CaMg2SbAs (P3m1, trigonal), p-type conduction; r2SCAN+SOC (remark: The undoped crystal's own electrons and holes change the coefficient by 10 μV/K or more up to 10¹⁸ per cm³ at 900 K, and the second set's often at heavier doping and lower temperature too. Those values hang on the gap, and on giving electrons and holes the same relaxation time. r2SCAN usually makes a gap too narrow. HSE06 gives these bands a gap of 1.36 eV); Seebeck coefficient at 900 K (doping 1e+18 per cm³) 591 μV/K; Seebeck coefficient at 900 K (doping 1e+19 per cm³) 404 μV/K; Seebeck coefficient at 900 K (doping 1e+20 per cm³) 219 μV/K; Seebeck coefficient at 900 K (doping 1e+21 per cm³) 84 μV/K
ScAlTeO6 (P-31c, trigonal), p-type conduction; r2SCAN+SOC; Seebeck coefficient at 900 K (doping 1e+18 per cm³) 898 μV/K; Seebeck coefficient at 900 K (doping 1e+19 per cm³) 700 μV/K; Seebeck coefficient at 900 K (doping 1e+20 per cm³) 501 μV/K; Seebeck coefficient at 900 K (doping 1e+21 per cm³) 303 μV/K
ordered MgSe0.75S0.25 (Pmn21, orthorhombic), mobile electrons; HSE06+SOC; Seebeck coefficient at 900 K (doping 1e+18 per cm³) -445 μV/K; Seebeck coefficient at 900 K (doping 1e+19 per cm³) -252 μV/K; Seebeck coefficient at 900 K (doping 1e+20 per cm³) -94 μV/K
Sr6Y2Al4O15 (C2), holes; HSE06+SOC (remark: The holes are so heavy that they may hop rather than move in bands, which the calculation assumes); Seebeck coefficient at 900 K (doping 1e+18 per cm³) 840 μV/K; Seebeck coefficient at 900 K (doping 1e+19 per cm³) 642 μV/K; Seebeck coefficient at 900 K (doping 1e+20 per cm³) 444 μV/K; Seebeck coefficient at 900 K (doping 1e+21 per cm³) 248 μV/K
Al2SeO6 (Pnnm, orthorhombic), p-type conduction; HSE06+SOC; Seebeck coefficient at 900 K (doping 1e+18 per cm³) 722 μV/K; Seebeck coefficient at 900 K (doping 1e+19 per cm³) 524 μV/K; Seebeck coefficient at 900 K (doping 1e+20 per cm³) 328 μV/K; Seebeck coefficient at 900 K (doping 1e+21 per cm³) 146 μV/K
scheelite-type SrZnF4, p-type conduction; HSE06+SOC (remark: The holes are so heavy that they may hop rather than move in bands, which the calculation assumes); Seebeck coefficient at 900 K (doping 1e+18 per cm³) 870 μV/K; Seebeck coefficient at 900 K (doping 1e+19 per cm³) 672 μV/K; Seebeck coefficient at 900 K (doping 1e+20 per cm³) 474 μV/K; Seebeck coefficient at 900 K (doping 1e+21 per cm³) 279 μV/K
SrCa2F6 (I4/mmm, tetragonal), p-type conduction; r2SCAN+SOC; Seebeck coefficient at 900 K (doping 1e+18 per cm³) 930 μV/K; Seebeck coefficient at 900 K (doping 1e+19 per cm³) 732 μV/K; Seebeck coefficient at 900 K (doping 1e+20 per cm³) 534 μV/K; Seebeck coefficient at 900 K (doping 1e+21 per cm³) 337 μV/K
CdZnO2 (P-4m2), electrons; r2SCAN+SOC (remark: The undoped crystal's own electrons and holes change the coefficient by 10 μV/K or more up to 10¹⁸ per cm³ at 600 K and up to 10¹⁹ at 900 K, and the second set's often at heavier doping and lower temperature too. Those values hang on the gap, and on giving electrons and holes the same relaxation time. r2SCAN usually makes a gap too narrow. HSE06 gives these bands a gap of 1.44 eV); Seebeck coefficient at 900 K (doping 1e+18 per cm³) -163 μV/K; Seebeck coefficient at 900 K (doping 1e+19 per cm³) -163 μV/K; Seebeck coefficient at 900 K (doping 1e+20 per cm³) -76 μV/K
ZnGaAlTe2Se2 (P1), electrons; r2SCAN+SOC; Seebeck coefficient at 900 K (doping 1e+18 per cm³) -613 μV/K; Seebeck coefficient at 900 K (doping 1e+19 per cm³) -417 μV/K; Seebeck coefficient at 900 K (doping 1e+20 per cm³) -239 μV/K; Seebeck coefficient at 900 K (doping 1e+21 per cm³) -108 μV/K
ordered W0.5Mo0.5Se0.5S1.5 (P3m1, trigonal), mobile electrons; r2SCAN+SOC (remark: The undoped crystal's own electrons and holes change the coefficient by 10 μV/K or more up to 10¹⁸ per cm³ at 900 K, and the second set's often at heavier doping and lower temperature too. Those values hang on the gap, and on giving electrons and holes the same relaxation time. r2SCAN usually makes a gap too narrow. HSE06 gives these bands a gap of 1.08 eV); Seebeck coefficient at 900 K (doping 1e+18 per cm³) -301 μV/K; Seebeck coefficient at 900 K (doping 1e+19 per cm³) -419 μV/K; Seebeck coefficient at 900 K (doping 1e+20 per cm³) -242 μV/K; Seebeck coefficient at 900 K (doping 1e+21 per cm³) -126 μV/K
SmAsO4 (I41/amd), electrons; r2SCAN+SOC; Seebeck coefficient at 900 K (doping 1e+18 per cm³) -543 μV/K; Seebeck coefficient at 900 K (doping 1e+19 per cm³) -347 μV/K; Seebeck coefficient at 900 K (doping 1e+20 per cm³) -166 μV/K
Zr2Pd2AlSb (I-42d, tetragonal), p-type conduction; HSE06+SOC; Seebeck coefficient at 900 K (doping 1e+18 per cm³) -209 μV/K; Seebeck coefficient at 900 K (doping 1e+19 per cm³) 358 μV/K; Seebeck coefficient at 900 K (doping 1e+20 per cm³) 396 μV/K; Seebeck coefficient at 900 K (doping 1e+21 per cm³) 202 μV/K
thallium tetrafluoroaluminate (I4/mcm, tetragonal), mobile electrons; HSE06+SOC; Seebeck coefficient at 900 K (doping 1e+18 per cm³) -696 μV/K; Seebeck coefficient at 900 K (doping 1e+19 per cm³) -498 μV/K; Seebeck coefficient at 900 K (doping 1e+20 per cm³) -303 μV/K; Seebeck coefficient at 900 K (doping 1e+21 per cm³) -127 μV/K
strontium germanate (P-1, triclinic), p-type conduction; HSE (remark: The holes are so heavy that they may hop rather than move in bands, which the calculation assumes); Seebeck coefficient at 900 K (doping 1e+18 per cm³) 797 μV/K; Seebeck coefficient at 900 K (doping 1e+19 per cm³) 599 μV/K; Seebeck coefficient at 900 K (doping 1e+20 per cm³) 400 μV/K; Seebeck coefficient at 900 K (doping 1e+21 per cm³) 200 μV/K
potassium sulphite (P-3m1, trigonal), mobile electrons; r2SCAN+SOC; Seebeck coefficient at 900 K (doping 1e+18 per cm³) -790 μV/K; Seebeck coefficient at 900 K (doping 1e+19 per cm³) -592 μV/K; Seebeck coefficient at 900 K (doping 1e+20 per cm³) -394 μV/K; Seebeck coefficient at 900 K (doping 1e+21 per cm³) -197 μV/K
Sr3La4O9 (Cc, monoclinic), p-type conduction; HSE06+SOC; Seebeck coefficient at 900 K (doping 1e+18 per cm³) 823 μV/K; Seebeck coefficient at 900 K (doping 1e+19 per cm³) 625 μV/K; Seebeck coefficient at 900 K (doping 1e+20 per cm³) 427 μV/K; Seebeck coefficient at 900 K (doping 1e+21 per cm³) 232 μV/K
Na2B2O4(OH)4·6H2O (P-1), holes; HSE06+SOC (remark: The holes are so heavy that they may hop rather than move in bands, which the calculation assumes); Seebeck coefficient at 900 K (doping 1e+18 per cm³) 785 μV/K; Seebeck coefficient at 900 K (doping 1e+19 per cm³) 587 μV/K; Seebeck coefficient at 900 K (doping 1e+20 per cm³) 388 μV/K; Seebeck coefficient at 900 K (doping 1e+21 per cm³) 183 μV/K
LaYCu2O4 (P-3m1), holes; r2SCAN+SOC; Seebeck coefficient at 900 K (doping 1e+18 per cm³) 903 μV/K; Seebeck coefficient at 900 K (doping 1e+19 per cm³) 705 μV/K; Seebeck coefficient at 900 K (doping 1e+20 per cm³) 506 μV/K; Seebeck coefficient at 900 K (doping 1e+21 per cm³) 308 μV/K
barium gallate (P6322, hexagonal), mobile electrons; r2SCAN+SOC; Seebeck coefficient at 900 K (doping 1e+18 per cm³) -516 μV/K; Seebeck coefficient at 900 K (doping 1e+19 per cm³) -320 μV/K; Seebeck coefficient at 900 K (doping 1e+20 per cm³) -143 μV/K
Ag2CdSiSe2S2 (C2, monoclinic), mobile electrons; r2SCAN+SOC; Seebeck coefficient at 900 K (doping 1e+18 per cm³) -420 μV/K; Seebeck coefficient at 900 K (doping 1e+19 per cm³) -231 μV/K; Seebeck coefficient at 900 K (doping 1e+20 per cm³) -86 μV/K
Sr4CaF10 (I4/m), electrons; HSE06+SOC; Seebeck coefficient at 900 K (doping 1e+18 per cm³) -554 μV/K; Seebeck coefficient at 900 K (doping 1e+19 per cm³) -357 μV/K; Seebeck coefficient at 900 K (doping 1e+20 per cm³) -172 μV/K
Ag2AuAsS4 (I-4, tetragonal), p-type conduction; HSE06+SOC; Seebeck coefficient at 900 K (doping 1e+18 per cm³) 370 μV/K; Seebeck coefficient at 900 K (doping 1e+19 per cm³) 574 μV/K; Seebeck coefficient at 900 K (doping 1e+20 per cm³) 384 μV/K; Seebeck coefficient at 900 K (doping 1e+21 per cm³) 195 μV/K
Sr3P6O6N8 (P-3, trigonal), mobile electrons; HSE06+SOC; Seebeck coefficient at 900 K (doping 1e+18 per cm³) -630 μV/K; Seebeck coefficient at 900 K (doping 1e+19 per cm³) -433 μV/K; Seebeck coefficient at 900 K (doping 1e+20 per cm³) -248 μV/K; Seebeck coefficient at 900 K (doping 1e+21 per cm³) -110 μV/K
Ca2ScTaO6 (P21/c, monoclinic), p-type conduction; HSE06+SOC; Seebeck coefficient at 900 K (doping 1e+18 per cm³) 895 μV/K; Seebeck coefficient at 900 K (doping 1e+19 per cm³) 697 μV/K; Seebeck coefficient at 900 K (doping 1e+20 per cm³) 499 μV/K; Seebeck coefficient at 900 K (doping 1e+21 per cm³) 307 μV/K